Within HSE, Fe replacing Ti (FeTi) in anatase (TiO2) (charge 0, spin 2, about D2d symmetry, nucleus: Ti with 6 O at 1.89 to 2.01 Å, 3.78 Å from the atom with the most spin, mean of 4 alike) (remark: hardly checked against measurements for such a metal) is found to have a principal ⁴⁷Ti hyperfine value (smallest in size) of -0.21 MHz, a principal ⁴⁷Ti hyperfine value (middle in size) of -0.31 MHz, a principal ⁴⁷Ti hyperfine value (largest in size) of -0.74 MHz and a core-polarization part of the isotropic ⁴⁷Ti hyperfine coupling of 0.21 MHz.